According to DD-PBE0 on HSE06 geometries, a nearest-neighbor Cu_Zn–S_O pair in wurtzite ZnO (#186) (charge +1, spin 1, about Cs symmetry, nucleus: S with 1 Cu at 2.24 Å and 3 Zn at 2.29 Å, part of the defect, 2.24 Å from the atom with the most spin) (remark: the isotropic part lacks core polarization) has an isotropic ³³S hyperfine coupling a of 15.6 MHz and an axial ³³S hyperfine coupling b (A∥ = a + 2b) of 19.5 MHz.

At the HSE06 level, C on O's site next to S on O's site in monoclinic HfO2 (P21/c) (charge +1, spin 1/2, on the O site with 3 Hf at a mean 2.08 Å and the O site with 3 Hf at a mean 2.08 Å, about C1 symmetry, nucleus: S with 1 C at 1.72 Å and 4 Hf at 2.42 to 3.06 Å, part of the defect, 1.72 Å from the atom with the most spin) (remark: the isotropic part lacks core polarization) shows an isotropic ³³S hyperfine coupling a of -4.44 MHz and an axial ³³S hyperfine coupling b (A∥ = a + 2b) of 10.3 MHz.

According to HSE06, a nearest-neighbor S_P–Va_Ga pair in zinc-blende GaP (charge 0, spin 1, about C3v symmetry, nucleus: S with 3 Ga at 2.35 Å, part of the defect, 3.81 Å from the atom with the most spin) (remark: the isotropic part lacks core polarization) has an isotropic ³³S hyperfine coupling a of -1.89 MHz and an axial ³³S hyperfine coupling b (A∥ = a + 2b) of -0.04 MHz.

At the PBEsol on HSE06 geometries level, a nearest-neighbor C_N–S_N pair in cubic BN (charge +1, spin 1/2, about Cs symmetry, nucleus: S with 4 B at 1.79 to 1.81 Å, part of the defect, 2.5 Å from the atom with the most spin) (remark: the isotropic part lacks core polarization) shows an isotropic ³³S hyperfine coupling a of 20.7 MHz and an axial ³³S hyperfine coupling b (A∥ = a + 2b) of 10.9 MHz.

According to HSE06, a nearest-neighbor Al_Si–S_O pair in α-quartz SiO2 (charge +2, spin 1/2, about C1 symmetry, nucleus: S with 1 O at 1.58 Å and 1 Si at 2.35 Å, part of the defect and with the most spin) (remark: the isotropic part lacks core polarization) has an isotropic ³³S hyperfine coupling a of 35.2 MHz and an axial ³³S hyperfine coupling b (A∥ = a + 2b) of 80.7 MHz.

At the r²SCAN on HSE06 geometries level, S on N's site next to a vacancy of Al in wurtzite AlN (P63mc) (charge +1, spin 3/2, about Cs symmetry, nucleus: S with 3 Al at 2.26 to 2.30 Å, part of the defect, 2.93 Å from the atom with the most spin) (remark: the ground state is unsure; the isotropic part lacks core polarization) shows an isotropic ³³S hyperfine coupling a of 36.5 MHz and an axial ³³S hyperfine coupling b (A∥ = a + 2b) of 3.66 MHz.

At the r²SCAN on HSE06 geometries level, a S_O center in β-Ga2O3 (charge +1, spin 1/2, on the O site with 3 Ga at a mean 1.91 Å, about C1 symmetry, nucleus: S with 3 Ga at 2.22 to 2.46 Å and 1 O at 2.54 Å, part of the defect and with the most spin) (remark: this charge is never the stable one; the isotropic part lacks core polarization) shows an isotropic ³³S hyperfine coupling a of 85.9 MHz and an axial ³³S hyperfine coupling b (A∥ = a + 2b) of 54.2 MHz.

According to PBEsol on HSE06 geometries, a nearest-neighbor Al_Ge–S_Ge pair in Ge-I (at the measured lattice, charge 0, spin 1/2, about C3v symmetry, nucleus: S with 1 Al at 2.41 Å and 3 Ge at 2.51 to 2.52 Å, part of the defect, 2.51 Å from the atom with the most spin) (remark: the cell is far too small for this state; sensitive to the k-mesh; the isotropic part lacks core polarization) has an isotropic ³³S hyperfine coupling a of 168 MHz and an axial ³³S hyperfine coupling b (A∥ = a + 2b) of 2.26 MHz.

According to HSE06, Ge on C's site next to S on C's site in C (Fd-3m) (charge -1, spin 1/2, about Cs symmetry, nucleus: S with 3 C at 1.71 to 1.97 Å and 1 Ge at 1.98 Å, part of the defect, 1.97 Å from the atom with the most spin) (remark: the isotropic part lacks core polarization) has an isotropic ³³S hyperfine coupling a of 121 MHz and an axial ³³S hyperfine coupling b (A∥ = a + 2b) of 27.2 MHz.